When GaN(0001), with three F for every four top Ga atoms is calculated with HSE06//r2SCAN+rVV10 (remark: the slab has an unscreened polarization field; a thin slab's edges, which may be those of its other face), the vacuum-aligned VBM energy is -8.98 eV and the vacuum-aligned conduction band minimum is -5.65 eV. When the Si0.5Ge0.5(100)-(2×1) surface with one H on each dimer atom, after F has replaced 4.9 H per nm² (A = 1.23 nm² per surface cell) is calculated with rev-vdW-DF2//r2SCAN+rVV10 (remark: a rebuilt layer, which a real surface needn't reach; one random arrangement of the alloy; r2SCAN+rVV10 missed its lab check on level shifts), the change in vacuum level on surface modification, aligned to the potential in the slab interior is 0.81 eV. When gaseous GaMe3(AsH3) (name: (arsine)trimethylgallium) is calculated with ωB97M-V//ωB97X-D3(BJ) (remark: not checked against measurements), the vertical ionization energy is 9.08 eV and the adiabatic IE is 8.05 eV. We ran DFT (r2SCAN) on Gd-substituted m-phase ZrO2 (P21/c) with a Gd cation fraction of 6.25% and a compensating O-vacancy fraction of 1.56% (+2% biaxial strain relative to the polar phase's (111) plane, lowest-energy orientation for this phase, one Zr30Gd2O63 SQS cell) (remark: not checked against measurements) and found that its energy above the polar Pca2_1 film is -3.6 meV per formula unit. When a lone copper adatom on a pseudomorphic Re monolayer film on Ru(0001) is calculated with transition-state theory on RPBE with r2SCAN+rVV10's prefactor (remark: not checked against measurements; the added element's arrangement is assumed), the Γ_hop per path in the easiest direction at 25 °C is 2e+10 s⁻¹ and the Γ_hop per path in the easiest direction at 100 °C is 5.1e+10 s⁻¹. We ran G0W0 from r2SCAN + r2SCAN+rVV10 relaxation energies on a ruthenium interstitial in 2H-tungsten(IV) sulfide (remark: a lower state may be missing; less sure for a partly filled d or f shell; a charge may not be stable; not converged with the cell's size; not checked against measurements) and found that its (-/2-) charge transition level above the VBM is 1.41 eV. When Si-terminated PtSi(011) slab (axes b < a < c) carrying adsorbed SiH2Cl2 is calculated with r2SCAN+rVV10//rev-vdW-DF2 (remark: the same calculation in rev-vdW-DF2 missed its lab check on binding energies), the Gibbs free energy change on adsorption (harmonic) at 200 °C and 10 Pa is 0.75 eV, the Gibbs free energy change on adsorption (harmonic) at 300 °C and 10 Pa is 0.98 eV and the Gibbs free energy change on adsorption (harmonic) at 400 °C and 10 Pa is 1.20 eV. When an O atom (bonded to 3 In and 1 Zn; 2.93 Å from the defect) at an O vacancy (charge 0; the missing O was bonded to 3 In and 1 Ga; nearest metals In at 1.3 Å, Ga at 2.0 Å, In at 2.4 Å, In at 2.5 Å and Zn at 3.1 Å) in amorphous In-Ga-Zn-O (In:Ga:Zn = 1:2:1) is calculated with DFT (r2SCAN) (remark: such values missed their lab check; a learned potential made the glass), the NQCC C_Q for ¹⁷O is 2.36 MHz and the electric-field-gradient (EFG) asymmetry η is 0.62.